At the PBEsol level, monoclinic (P21/c) Hf0.75Zr0.25O2 with Ti on 3.12% of the cation sites (stress-free, one quasi-random Hf23Zr8TiO64 cell) (remark: not checked against measurements) shows an average high-frequency dielectric constant ε<sub>∞</sub> of 5.11.

At the optB86b-vdW on r2SCAN geometries level, Au migration by the interstitial mechanism in TiTaN2 in I41/amd (an ordered alloy) (remark: not checked against measurements) shows an activation energy for migration in the [100] direction of 2.13 eV, a migration barrier in all three dimensions of 2.26 eV, a dissolution energy of Au at the rate-limiting saddle point (reference: bulk gold) of 12.51 eV, a relative energy of the true interstitial configuration, referenced to the most stable configuration with the atom on a host site of 1.31 eV and an activation energy for migration as a true interstitial, with no stop on a host atom's site of 0.93 eV.

At the r2SCAN on r2SCAN+rVV10 geometries level, an F atom (bonded to 2 La of the surface) of reacted F2 (split into 2 × F (on La)) on clean h-La<sub>2</sub>O<sub>3</sub>(0001) surface (surface concentration Γ = 0.83 nm⁻²) (remark: other products may be lower) shows an initial-state Bader charge of F (no core hole) of -0.80 e.

At the PBEsol+SOC + Landauer transport level, Ru at the Σ7 (321)[-111] symmetric tilt grain boundary in fcc Ir (substituting for Ir, 3.62 solute atoms per nm²) (remark: the same calculation in r2SCAN missed its lab check on pure metals' clean boundaries; the solute hardly binds there; the solute's site lies off the boundary plane; may not be converged) shows a change in specific resistance relative to the clean grain boundary of 0.057 fΩ m², an AR of 0.800 fΩ m², a mean electron reflection probability of 60.5 % and an area-normalised Landauer conductance, G/A of 0.7557 ×10¹⁵ S/m².

At the r2SCAN+rVV10 level, ZrO<sub>2</sub>:Sc (12.5 cat%) in the monoclinic P21/c phase with compensating V_O on 3.12% of sites (-2% biaxial strain relative to the polar phase's (001) plane, lowest-energy orientation for this phase, one Zr<sub>28</sub>Sc<sub>4</sub>O<sub>62</sub> SQS cell) (remark: not checked against measurements; the polar phase is strongly distorted) shows an energy referenced to the polar Pca21 film of -8.0 meV per formula unit.

At the HSE06 (partly with r2SCAN force constants) + T-matrix level, an arsenic substitutional on oxygen in alpha-gallium oxide (+5 charge state, As relaxes to an interstitial-like position next to the vacated site) (remark: not checked against measurements; the defect's scattering is probably a little low; a charged defect's resonance can depend on the cell's size; rough, as a distortion around the defect is nearly unstable) shows a first (lowest) phonon-scattering resonance frequency, from phase shifts, whether sharp or broad of 1.5 THz.

According to HSE06, Ga substituting for Al near the a-Al<sub>2</sub>O<sub>3</sub>/a-InGa<sub>3</sub>Zn<sub>2</sub>O<sub>8</sub> interface (interface 2, depth 0.3 Å into a-Al<sub>2</sub>O<sub>3</sub>, 4 oxygen neighbors) (remark: one site in one model; shallow levels aren't counted) has a stable charge state q at E<sub>F</sub> = E<sub>V</sub> (amorphous InGa<sub>3</sub>Zn<sub>2</sub>O<sub>8</sub>) of 2 e and a thermodynamically stable charge state for E<sub>F</sub> at the a-InGa<sub>3</sub>Zn<sub>2</sub>O<sub>8</sub> CBM of 0.00 e.

According to DD-PBE0, interstitial O<sub>2</sub> in amorphous In-Zn-O (In:Zn = 2:1) (at a site beside a void where it rests at charge 0 as a triplet O2 molecule, with O bonded to Zn at 2.45 Å, and O bonded to In at 2.59 Å, Fermi level at the conduction band minimum, against O2 gas) (remark: a learned potential made the glass; not checked against measurements, and a related check on crystals missed; without dispersion; one site in one model) has a formation energy of the defect in the -2 charge state of 0.60 eV.

According to r2SCAN+rVV10, the reaction Ge-Ge + H2O → Ge-OH + H-Ge of one molecule with one Ge-Ge bond in GeSe (amorphous) (at one 2.65 Å bond picked for a low transition state, with the attacked Ge bonded to 2 Se and 2 Ge, and the leaving Ge to 2 Se and 2 Ge at angles of 99°, 108° and 140° to the bond, before the molecule comes) (remark: a learned potential made the glass) has a Bader charge on the attacked Ge atom of 0.50 e and a leaving Ge Bader charge of 0.47 e.

At the r2SCAN on HSE06 geometries level, the complex formed by a tungsten substitutional on hafnium and the oxygen vacancy in ordered Hf<sub>0.5</sub>Zr<sub>0.5</sub>O<sub>2</sub> in Pc (polar orthorhombic phase, Hf and Zr in alternate (001) planes, charge 0, spin 1, on the O site with 2 Hf and 2 Zr at a mean 2.19 Å, about C1 symmetry, nucleus: Zr with 6 O at 2.04 to 2.36 Å, 3.3 Å from the atom with the most spin) (remark: not checked against measurements) shows a ⁹¹Zr quadrupole coupling constant C<sub>Q</sub> of -24.9 MHz.

At the harmonic transition-state theory on rev-vdW-DF2 level, SiHCl<sub>3</sub>* → SiHCl<sub>2</sub>* + Cl* over Si-terminated TaSi<sub>2</sub>(10-12) in the presence of 7.9 CH<sub>3</sub> per nm² (lateral cell area: 1.53 nm²) (remark: this method missed its lab check on clean surfaces' barriers; the surface itself rearranges; the layer rearranges into a higher form than its reference, and a lower one may exist; an adsorbed state may be short-lived; the layer has a lower arrangement that the search missed; the barrier may be too high, as the path starts above the reactants' lowest state; the barrier may be too low, as DFT didn't follow the whole path) shows a log10 of the reverse rate constant in s⁻¹ at 300 °C, per site at unit coverages of -4.3.

According to r2SCAN-D4//ωB97X-D3(BJ), gaseous NiCl2(tmeda)⁺ (quartet, cation of: dichloro(tetramethylethylenediamine)nickel) (remark: a ground state's spin is unsure) has an E<sub>el</sub>(doublet) − E<sub>el</sub>(quartet) of 0.16 eV.

At the PBEsol level, hexagonal tungsten carbide (WC) in P-6m2 (WC-type phase, under pure shear stress on (11-20) along [0001]) shows a τ<sub>true</sub> at shear strain γ = 21% of 42.6 GPa, a τ<sub>true</sub> at shear strain γ = 24.5% of 42.0 GPa and a τ<sub>true</sub> at shear strain γ = 28% of 39.2 GPa.

At the rev-vdW-DF2 level, CH2OH adsorbed on Mo(321) precovered with 10.8 F per nm² (1.11 nm² cell) shows a q<sub>ads</sub> (Bader) of -0.27 e, a work-function difference between the surface with and without the adsorbate of 0.06 eV and a largest harmonic frequency of the adsorbed species of 3560 cm^-1.

According to rev-vdW-DF2//r2SCAN+rVV10, the removal of one surface atom as GeS(g) on S-covered Ge(100) at 1.6 S atoms/nm², starting from the clean p(2×2) buckled-dimer surface (A = 1.28 nm² per surface cell) (remark: not checked against measurements; a rebuilt layer, which a real surface needn't reach; an upper bound) has an E<sub>removal</sub> (easiest site found, any ligands from the surface) of 1.66 eV.

At the PBEsol level, the band of the C-C stretch of CH3 bonded to C (mixed with the antisymmetric N-C stretch of CH2 bonded to C and N; rock of CH3 bonded to C; one mode per cell) at the reacting site after the step O-SiMe3* + SiH2(NEt2)2 → O-SiH2(NEt2)* + SiMe3(NEt2) (earlier: SiMe3(NMe2) binds at O-H and loses NMe2 as HNMe2) on SiO<sub>2</sub>(101) (α-cristobalite, 4.9 single silanols/nm²) (A<sub>cell</sub> = 1.6 nm²) (remark: the product may have lower forms) shows an average interatomic distance in the bonds that stretch of 1.519 angstrom.